DFT results

We ran HSE on LiZn2InS4 (space group I-4) and found that its calculated least direct gap is 3.10 eV and its calculated band gap with spin-orbit coupling is 3.07 eV.